the molybdenum film growth reaction Mo(C₆H₆)₂(g) + 6 N₂H₄(g) → Mo(s) + 12 HCN(g) + 12 H₂(g) was studied in RPBE//rev-vdW-DF2 (remark: this method missed its lab check, putting depositions too far uphill), where its reaction energy (electronic) equals 10.48 eV, its ΔG_rxn (200 °C, each gas at 1 bar) equals -4.66 eV, its ΔG_rxn (300 °C, each gas at 1 bar) equals -7.11 eV and its ΔG_rxn (400 °C, each gas at 1 bar) equals -9.59 eV.